amorphous oxide of Ga and Zn in the atomic ratio 1:1, O atom (bonded to 1 Ga and 3 Zn; 3.17 Å from the defect) at interstitial H (charge -1; as a hydroxyl; nearest metals Zn at 2.2 Å, Zn at 2.3 Å, Zn at 2.4 Å, Zn at 2.5 Å and Zn at 2.8 Å) by HSE06 on r2SCAN geometries (remark: such values missed their lab check; a learned potential made the glass; metals trap two of the electrons; includes a lasting rearrangement of the glass) → ¹⁷O quadrupolar coupling constant C_Q -4.72 MHz
*NH₃ → *NH₂ + *H over Ir(100) by r2SCAN+rVV10//rev-vdW-DF2 (remark: not checked against measurements) → reaction energy relative to isolated adsorbed species, without coadsorbate interactions -0.46 eV
bare NiSi(010), in the setting Pnma, whose b is the shortest axis, Cl atom (bonded to Si, and to Ni of the surface) of intact adsorbed SiCl2, coverage 0.89 per nm² by r2SCAN ΔSCF on r2SCAN+rVV10 geometries (remark: its lab check passed, but had no case like this; the thin slab distorts; the surface is metastable, as it has a lower form; at best metastable, as a reacted form is lower) → Cl 2p3/2 BE (vs. EF, one-point calibration to experiment) 199.23 eV
3C-SiC, Fe-on-Si substitution, 3C polytype, charge +2, spin 1, about Td symmetry, nucleus: Si with 4 C at 1.88 to 1.90 Å, 6.17 Å from the atom with the most spin, mean of 12 alike by DD-PBE0 on HSE06 geometries (remark: may be spin-contaminated) → N↑ − N↓ in the atom's Voronoi cell 0.000 electrons
Ag (Fm-3m), in tension along [100], other stresses relaxed by r²SCAN (remark: past the first instability in r2SCAN) → transverse strain along [010] at 12.5% tensile strain -3.9 %, transverse strain along [010] at 15% tensile strain -4.4 %, transverse strain along [010] at 17.5% tensile strain -4.9 %, transverse strain along [010] at 20% tensile strain -5.2 %, transverse strain along [010] at 22.5% tensile strain -5.6 %, transverse strain along [010] at 25% tensile strain -5.8 %
ferroelectric orthorhombic HfO₂, native O interstitial adjacent to a Ti-on-Hf substitution, charge +1, spin 1/2, about C1 symmetry, nucleus: Ti with 8 O at 1.91 to 2.70 Å, part of the defect, 2.16 Å from the atom with the most spin by HSE06 (remark: not checked against measurements; this charge is never the stable one; the electron may be partly the host's own; the sign means little, as η is near 1) → CQ(⁴⁷Ti) -35.1 MHz, asymmetry of the EFG tensor 0.93
bare Ge(100), with buckled dimers (p(2×2)), reaction Ti(OiPr)4 → Ti(OiPr)3* + OiPr* (dissociative adsorption), 1.28 nm² cell by r2SCAN+rVV10 → zero-point energy correction to the adsorption energy before reaction 0.01 eV, zero-point vibrational energy (ZPVE) correction to the reaction energy of the product relative to the separated reactants 0.02 eV
adsorbate-free cubic-phase TaN(100) with structural distortion, C atom (bonded to 2 H and 2 C; 2.7 Å above the adsorbate-free surface's top heavy atom) of intact adsorbed Ru(EtCp)2, θ = 0.65 nm⁻² by PBEsol ΔSCF on r2SCAN+rVV10 geometries (remark: not checked against measurements; the thin slab distorts; the surface is metastable, as it has a lower form; a lower magnetic state wasn't used; partly dissociated, with a bond stretched by over 18%; the slab is probably too thin, so it may be 0.4 eV off; a bond of the surface opens) → core-level C 1s binding-energy shift (relative to C bonded to 2 H and 2 C in gaseous Ru(EtCp)2, after adding the adsorbate-free surface's work function) -1.51 eV
aqueous Si–N cleavage in a silicon nitride cluster model (ring SiF₂NH(SiH₂NH)₃, site SiF₂-NH, etchant HF), extra explicit waters: 3, etchant: 1 M, mechanism: associative by ωB97M-V/SMD//B3LYP-D4 (remark: this method missed its lab check; ωB97M-V's Si-N barriers are far below those from measured etch rates) → ΔG‡ at 25 °C (maximum rise in G from the reactants or any prior minimum) 39.3 kJ/mol, base-10 logarithm of the per-bond Eyring rate in s⁻¹ at 25 °C and an etchant concentration of 1 mol L⁻¹ 5.9
Si, F interstitial adjacent to the C interstitial, net magnetization 1 μB (q = 0), 0 μB (q = -1) by HISS + one-dimensional multiphonon theory with HSE06 coupling (remark: other routes probably dominate; such values missed their lab check badly, and real capture can be far faster) → σn (direct multiphonon, 300 K, q = 0) 2.5e-16 cm²
Zn_Ga substitutional defect at the 180° DW on (21-30) in wz-GaN, array of kinks spaced 2.5 cells apart on an IDB*, wall moves as the kinks move, defect of charge -1, wall area 87 Å²/defect by HSE06 on r2SCAN+rVV10 geometries (remark: not checked against measurements; uncorrected for its images' field, which can attract the wall) → energy barrier for the domain wall to step through the defect in the easier direction 1.077 eV, barrier to the wall stepping through the defect in the less favourable direction 1.080 eV, maximum cumulative energy rise as the domain wall passes the defect, easier direction 1.255 eV, overall energy barrier for the domain wall to pass the defect, harder direction 1.299 eV
zinc-blende ZnS (F-43m), P-on-Zn substitution by r2SCAN with HSE06 band edges (remark: an unsure finite-size correction; the host's gap may be too narrow) → trap level Et − Ev (3+/+) 0.80 eV, trap depth Ec − Et (3+/+) 2.57 eV
pristine anatase TiO₂(101), ordered monolayer of the carboxylic acid C12H25NO2 (R-COOH → RCOO* + H*, R = 11-aminoundecyl, H* on a surface anion), 3.45 molecules/nm², 2 per cell by rev-vdW-DF2 → number of gauche defects in the tails 0 per cell, average number of bonds anchoring the adsorbate to the surface 1.5 per molecule, bond length ⟨r(O_mol–Ti_surf)⟩ 2.04 Å
HBr/α-Al₂O₃(0001), hydroxylated (terminal OH: 5.1 nm⁻², bridging OH: 5.1 nm⁻²), coverage 0.73 per nm², reacted: split into Br (on Al) and H (on O), 1 Br-H bond opened by HSE06-D3//r2SCAN+rVV10 (remark: not checked against measurements; other products may be lower) → adsorption energy with surface reaction, referenced to the gas-phase molecule (exothermic negative) -1.25 eV
fourth first-order saddle point for rupture of the Si-Ge bond of the SiH₂(GeH₃)-GeH₃ cluster (a model of SiGe) by F⁻ in aqueous solution, 1 further explicit water, etchant at 1 mol/L, associative path; at this point: H transfer by ωB97M-V/SMD//B3LYP-D4 → IAO atomic charge at the Si centre 0.96 e, IAO charge on the leaving Ge -0.12 e
clean wurtzite ZnO(10-10) slab, ordered monolayer of the sulfonic acid C4H10O3S (R-SO3H → RSO3* + H*, R = butyl, H* on a surface anion), 2.98 molecules/nm², 1 per cell by rev-vdW-DF2 (remark: this kind of calculation missed its lab check; such changes were mostly too negative) → ΔΦ (vacuum level shift, no band bending) 0.27 eV
reaction Ti(N(CH3)2)3(Cp)* → Ti(cyclo[CCHCHCHCH])(N(CH3)2)3* + H* on Si/Ti-terminated C54-TiSi2(131) (axes a < b < c) by rev-vdW-DF2 (remark: this method puts whole depositions too far uphill; an adsorbate's ring lies on the surface, and has nearly left its metal) → reaction energy relative to isolated adsorbed species, without coadsorbate interactions -0.66 eV
amorphous In-Ga oxide (In:Ga = 1:5), 14 O atoms (those within 4 Å of the defect) at an O vacancy holding one H (charge +1; as H on metal; the missing O was bonded to 1 In and 2 Ga; nearest metals Ga at 1.7 Å, In at 2.1 Å, Ga at 2.3 Å, Ga at 3.2 Å and Ga at 3.4 Å) by r²SCAN (remark: not checked against measurements; a learned potential made the glass; without the cell's charged background, about 0.2 eV higher per unit of positive charge) → initial-state ⟨EB(defect) − EB(no defect)⟩ for the O 1s level of the same atoms 0.22 eV
α-AlF3(01-12) at its fivefold site, ligand transfer F* + HBr → Br* + HF, which hands Br to a top Al atom (originally bonded to 5 F), 1.92 nm² cell by r2SCAN+rVV10 (remark: this method missed its lab check on barriers; no saddle was found; the ligand ends on another atom) → activation energy from the adsorbed state 1.40 eV
shorted Hf₀.₅Zr₀.₅O₂-based FeCAP (Pca21 phase, (111) orientation) with Ir(111) electrodes, 6 cation planes thick, ordered alloy, fcc Ir strained to fit the film, abrupt single-domain model, polarization counted from cubic fluorite, with 1/2 F added for each outermost cation at its top interface, polarized away from the top interface by PBEsol on r2SCAN+rVV10 geometries (remark: not checked against measurements) → electric field in the film perpendicular to the interfaces (positive in the polarisation direction) -0.2 MV/cm
nonpolar o-phase (Pbcn) Hf₀.₅Zr₀.₅O₂ (111) film with 2 layers of metal ions and vacuum on both sides, 4.9 x 5.7 x 5.2 Å reference cell for hkl, interleaved Hf and Zr planes, uncovered surfaces by one-shot HSE06 on r2SCAN+rVV10 orbitals and geometries (remark: this method missed its lab check; it may have no barrier to the lower form; only metastable; the k-mesh can miss a band edge) → bulk-based ionization potential (IP) of the surface with higher E_vac 8.33 eV, ionization energy from the bulk VBM at the surface with the lower vacuum level 8.11 eV
BN (F-43m), Bi on B's site by r²SCAN → number of unpaired electrons per defect of charge +2 0.0, number of unpaired electrons per defect of charge +1 1, number of unpaired electrons per defect of charge 0 0.0, μ_Bi in the PAW sphere at defect charge state q = +1 0.10 Bohr magnetons
intermediate of Si-Ge bond oxidation by H₂O₂ in water, computed on the SiH₂(GeH₃)-GeH₃ cluster model of SiGe, 2 further explicit waters, etchant at 1 mol/L, multistep oxidation; at this point: adduct by ωB97M-V/SMD//B3LYP-D4 → bond order (Wiberg) of the Si–Ge linkage to the departing fragment 0.90, IAO atomic charge at the Si centre 0.61 e, IAO charge on the leaving Ge 0.16 e, WBI of the newly formed Si–O bond 0.41
Si0.5Ge0.5(100)-(2×1), with one H on each dimer atom, etch step (*Ge)2(*SiH)Ge• + HCl(g) → (*Ge)2(*SiH)GeCl + H(g) (the dangling bond taking Cl from HCl), 1.22 nm² cell by transition-state theory on HSE06-D3(BJ)//r2SCAN+rVV10 with a ωB97M-V cluster correction (remark: r2SCAN+rVV10 missed its lab check on barriers; one random arrangement of the alloy; semilocal DFT tends to lower or remove radicals' barriers) → log base 10 of the number of barrier crossings per second per open site from the gas at 25 °C and 1 Torr -12.6, log base 10 of the number of barrier crossings per second per open site from the gas at 250 °C and 1 Torr -5.3, log base 10 of the number of barrier crossings per second per open site from the gas at 600 °C and 1 Torr -1.2, log10 k (k in s⁻¹, reaction from the adsorbed state, 25 °C) -6.3, log10 k (k in s⁻¹, reaction from the adsorbed state, 250 °C) 2.2